Calculated properties

Formula	Symmetry	Case	Theory	Remark	Result
4H-silicon carbide	-	Ti_i center, in the lowest form on its migration path	GGA-PBEsol	the supercell may bias an open shell's anisotropy; not checked against measurements	lowest principal value of the elastic dipole tensor for q = +2, EF = E_VBM (positive = expansive) 6.5 eV; intermediate principal value of the elastic dipole tensor (positive = expansive) for charge state +2, Fermi level at the VBM 22.2 eV; largest eigenvalue of the defect force-dipole tensor at charge +2, with the Fermi level at the valence band edge (positive when the defect expands the lattice) 22.2 eV
monoclinic hafnium oxide	P2_1/c	Ni_Hf center, in its lowest form at each charge	DD-r2SCAN	the supercell may bias an open shell's anisotropy; not checked against measurements	lowest principal value of the elastic dipole tensor for q = -2, EF = E_VBM (positive = expansive) -4.2 eV; intermediate principal value of the elastic dipole tensor (positive = expansive) for charge state -2, Fermi level at the VBM 1.7 eV; largest eigenvalue of the defect force-dipole tensor at charge -2, with the Fermi level at the valence band edge (positive when the defect expands the lattice) 8.8 eV